clean (110) surface of molybdenum, bis(tert-butylimido)bis(dimethylamido)molybdenum adsorbed on a full inhibitor layer of aniline (bound by aniline → C6H6N* + ½ H2; 2.6 per nm²), less one molecule per cell,, 1.54 nm² cell, gas at 10 Pa; transition-state theory on optB88-vdW//r2SCAN+rVV10 (remark: not checked against measurements; with estimated vibrations); lg θeq for molecular adsorption at 250 °C, with no reactions considered -5.0
OH-terminated amorphous SiO2 (4.1 OH nm⁻²), tricarbonyl(1,3-cyclohexadiene)ruthenium adsorbed on a full inhibitor layer of butylphosphonic acid (bound by BuPO3H2 + OH* → PC4H10O3* + H2O; 3.4 per nm²), less one molecule per cell,, 1.45 nm² cell, gas at 10 Pa; transition-state theory on r2SCAN+rVV10 (remark: not checked against measurements; one patch of a glass that a learned potential made; the slab has a lower form; with estimated vibrations); lg θeq for molecular adsorption at 250 °C, with no reactions considered -6.9
β-Si3N4(0001) with 6.0 OH/nm² and 6.0 NH/nm², Hf(NO3)4 adsorbed, 1.50 nm² cell, gas at 10 Pa; transition-state theory on optB88-vdW//r2SCAN+rVV10 (remark: not checked against measurements; includes a surface proton's move; the slab has a lower form); lg θeq for molecular adsorption at 250 °C, with no reactions considered 0.0
clean (111) surface of copper, bis(ethylcyclopentadienyl)ruthenium adsorbed on a full inhibitor layer of methanesulfonic acid (bound by MeSO3H → CH3SO3* + ½ H2; 5.4 per nm²), 1.48 nm² cell, gas at 10 Pa; transition-state theory on optB88-vdW//r2SCAN+rVV10 (remark: not checked against measurements; the reference layer relaxed to a lower form; with estimated vibrations); lg θeq for molecular adsorption at 250 °C, with no reactions considered -7.1
OH-terminated amorphous Al2O3 (7.2 OH nm⁻²), benzenethiol adsorbed, 1.11 nm² cell, gas at 10 Pa; transition-state theory on ωB97M-V//r2SCAN+rVV10 (remark: not checked against measurements; one patch of a glass that a learned potential made; the slab has a lower form); lg θeq for molecular adsorption at 250 °C, with no reactions considered -3.4
clean (110) surface of tungsten, bis(cyclopentadienyl)dimethylhafnium adsorbed on a full inhibitor layer of butanal (bound by butanal → C4H7O* + ½ H2; 4.0 per nm²), less one molecule per cell,, 1.48 nm² cell, gas at 10 Pa; transition-state theory on optB88-vdW//r2SCAN+rVV10 (remark: not checked against measurements; with estimated vibrations); lg θeq for molecular adsorption at 250 °C, with no reactions considered -4.7
bare TiN(100) slab, bis(ethylcyclopentadienyl)ruthenium adsorbed on a full inhibitor layer of trichloro(propyl)silane (bound by Si(nPr)Cl3 → SiC3H7Cl2* + Cl*; 1.7 per nm²), less one molecule per cell,, 1.78 nm² cell, gas at 10 Pa; transition-state theory on optB88-vdW//r2SCAN+rVV10 (remark: not checked against measurements; with estimated vibrations); lg θeq for molecular adsorption at 250 °C, with no reactions considered 0.0
clean (0001) surface of ruthenium, pentakis(dimethylamido)tantalum adsorbed on a full inhibitor layer of (dimethylamino)trimethylsilane (bound by SiMe3(NMe2) → SiC5H14N* + ½ H2; 1.9 per nm²), less one molecule per cell,, 1.57 nm² cell, gas at 10 Pa; transition-state theory on optB88-vdW//r2SCAN+rVV10 (remark: not checked against measurements; with estimated vibrations); lg θeq for molecular adsorption at 250 °C, with no reactions considered -1.7
OH-terminated amorphous HfO2 (6.7 OH nm⁻²), (cyclopentadienyl)tris(dimethylamido)hafnium adsorbed on a full inhibitor layer of methanesulfonic acid (bound by MeSO3H + OH* → CH3SO3* + H2O; 4.2 per nm²), less one molecule per cell,, 1.19 nm² cell, gas at 10 Pa; transition-state theory on HSE06-D3(BJ)//r2SCAN+rVV10 (remark: not checked against measurements; one patch of a glass that a learned potential made; the reference layer relaxed to a lower form; with estimated vibrations); lg θeq for molecular adsorption at 250 °C, with no reactions considered -6.0